DFT results

[HSE06+D3(BJ)] triclinic Ta2Sn3SSe9 (P1), neutral missing selenium atom (site 1 of 9), 30-atom simulation cell, with respect to the elemental phases (remark: doubtful: it includes the strain energy of another functional's geometry): defect formation energy = 2.44 eV
[r²SCAN] hexagonal Ti4InSnC2 (P-6m2), (11-20)-oriented surface, 7.8-Å-thick slab: work function = 3.55 eV
[r2SCAN+rVV10] cubic K2LaO6I (Fm-3m): calculated widest gap near the Fermi level = 3.155 eV, calculated gap between filled and empty levels = 3.155 eV
[r²SCAN] tetragonal MgPt2Al (I4/mmm): density of states within about 0.4 eV of the Fermi level = 0.276 states/eV per atom
[HSE] tetragonal TaRh2Al (P4/mmm), (110)-oriented surface, 10.2-Å-thick slab (remark: doubtful: it includes the strain energy of another functional's geometry): surface energy = 2.56 J/m²
[HSE] monoclinic La2YScO6 (P2_1/c), (010)-oriented surface, 5.9-Å-thick slab: electron affinity = 1.80 eV
[r2SCAN+D3(BJ)] orthorhombic Mg2TiO4 (Pbam), vanadium at the titanium position, site fraction 1/4: net spin moment of the cell = 1 μB, largest spin moment on one atom = 0.835 μB
[r2SCAN+rVV10] orthorhombic La3Co (Pnma), (001)-oriented surface, 6.5-Å-thick slab: surface energy = 0.95 J/m²
[HSE] orthorhombic Ba3Rh (Cmcm), (110)-oriented surface, 12.2-Å-thick slab: calculated band gap = 0.00 eV
[r²SCAN] HfZr2Ni4Ge2Si2 (Immm): volume = 14.4 Å³ per atom
[GGA-PBEsol] MgZnRhO4 (Imma), Al substituting for Zn, 1 in 4 (remark: doubtful): substitution energy = -4.10 eV
[PET-MAD-S 1.6 (machine-learned potential)] orthorhombic In2TeS (Pmn2_1) (remark: doubtful: it relaxed to a cell whose proportions differ from the given one's by over 8%): bulk modulus = 25 GPa
[HSEsol] monoclinic Ir3Ni7 (C2/m), neutral interstitial hydrogen atom, calculated in a cell of 30 atoms: density of states within about 0.4 eV of the Fermi level = 0.863 states/eV per atom
[GGA-PBEsol] Pr2BiO2 (I4/mmm), (101) surface, 3.8 Å film: work function = 3.04 eV
[PET-OMat-S (machine-learned potential)] orthorhombic Sc8MnFeCu6 (Fmmm): energy of formation = -0.20 eV per atom
[WC] hexagonal LiCaSn (P-6m2) (remark: doubtful: it includes the strain energy of another functional's geometry): energy of formation = -0.64 eV per atom
[GGA-PBEsol] A15 V3Ni, lead at the nickel position, site fraction 1/8: density of states within about 0.4 eV of the Fermi level = 1.331 states/eV per atom
[SevenNet-l3i5 (machine-learned potential)] tetragonal Mg2Pt2ZnIn (P-4m2): bulk modulus = 81 GPa
[LAK] trigonal Rb3K3Cd6As5P (P31m) (remark: doubtful: it includes the strain energy of another functional's geometry): energy of mixing from RbKCd2P2 and RbKCd2As2 in the P-3m1 structure = 0.940 meV/atom
[HSE] tetragonal WV2O6 (P4_2/mnm), (001)-oriented surface, 12.9-Å-thick slab (remark: doubtful): calculated band gap = 0.85 eV
[BEEF-vdW] KHS (Cmcm), As substituting for S, 1 in 8: substitution energy = 2.70 eV
[r²SCAN] trigonal SnPt3SSe7 (P3m1): density of states within about 0.4 eV of the Fermi level = 0.124 states/eV per atom
[BEEF-vdW] Ba2Ag3GaAl4 (C222), Sr substituting for Ba, 1 in 6: density of states within about 0.4 eV of the Fermi level = 0.548 states/eV per atom
[BEEF-vdW] TiNbMoZn (P4mm) (remark: doubtful: it includes the strain energy of another functional's geometry): energy of formation = -0.13 eV per atom
[r2SCAN+D3(BJ)] trigonal Hf3STe5 (P3m1), antimony at the tellurium position (site 5 of 5), site fraction 1/20: substitution energy = 1.62 eV
[HSE12s] orthorhombic CoPS (Pca2_1), (100)-oriented surface, 10.7-Å-thick slab: calculated smallest direct gap = 1.327 eV
[LDA] trigonal CrV2MoN4 (P3m1), (11-20)-oriented surface, 6.8-Å-thick slab: calculated band gap = 0.00 eV
[GGA-PBEsol] rhombohedral LaCsSTe (R3m): volume = 36.1 Å³ per atom
[r2SCAN+SOC] trigonal HfNb3V2N6 (P3m1): density of states within about 0.4 eV of the Fermi level = 0.308 states/eV per atom
[r²SCAN] trigonal ScInGaN3 (P3m1), neutral missing gallium atom (site 2 of 2), calculated in a cell of 36 atoms: calculated gap between filled and empty levels = 0.000 eV
[r²SCAN] HfZrC (P3m1), neutral Hf vacancy, 27-atom cell: mean outward shift of the defect site's first shell of neighbours = 0.145 Å, largest shift of a host atom = 0.145 Å
[GGA-PBEsol] monoclinic Rh4CoNi5 (C2/m), (100)-oriented surface, 6.4-Å-thick slab: surface energy = 2.63 J/m²